Calculated properties

- Na1 P1 Zn1 (space group P6_3/mmc): DFT (r2SCAN) ρ 3.34 g cm⁻³, energy above the convex hull of competing phases -106 meV atom⁻¹, cohesive energy E_c 2.54 eV/atom
- Nb5C2 (space group C2/c): DFT (r2SCAN) ρ 7.83 g cm⁻³, energy above the convex hull of competing phases 89 meV atom⁻¹, cohesive energy E_c 7.19 eV/atom, DOS(E_F) 0.55 per eV per atom
- Al1 Co4 Si3 (space group R3): DFT (r2SCAN) ρ 6.61 g cm⁻³, energy above the convex hull of competing phases 21 meV atom⁻¹, cohesive energy E_c 5.04 eV/atom, DOS(E_F) 0.30 per eV per atom
- B36 Ca1 V17 (space group P6/mmm): DFT (r2SCAN) ρ 5.02 g cm⁻³, energy above the convex hull of competing phases 39 meV atom⁻¹, cohesive energy E_c 6.34 eV/atom, DOS(E_F) 0.35 per eV per atom